| Formula | Case | Functional | Shortest C_ads–Mo_surf bond distance [Å] |
|---|---|---|---|
| CH3 adsorbed on the bare (110) facet of Mo | coverage 0.89 per nm², intact | RPBE | 2.31 |